First-principles data

formula & symmetry & case & method & remark & result \\
\hline
silicon (amorphous, hydrogenated, 10 at.% H, cell formula H$_{12}$Si$_{108}$) & - & one NH3 molecule, lowest-energy solute site in one amorphous cell, centred 2.37 Å from the nearest atom of the solute-free host, minimum solute–host separation r(N–Si) = 2.13 Å & r2SCAN+rVV10 & not checked against measurements; a learned potential made the glass & gas insertion energy E$_{ins}$ (w.r.t. the free gas, negative for binding) -0.15 eV; change in zero-point energy on dissolution 0.10 eV \\
TaN & P$\bar{6}$2m & V_Ta–Cl complex, energetically most favorable Ta site, Cl adjacent to 1 Ta and 6 N, including the cost of creating the vacancy, HCl as Cl source with H$_{2}$ as by-product, elemental Ta reference & r2SCAN+rVV10 on rescaled r2SCAN geometries & not checked against measurements & heat of solution without zero-point correction 7.03 eV; energy of dissolution (r2SCAN ZPVE included) 7.04 eV \\